## rhombohedral CrCuS$_{2}$ [R3m, #160], (11$\bar{2}$0) slab, film thickness 3.5 Å
PBEsol results
largest local magnetic moment (spin contribution): 2.832 μ_B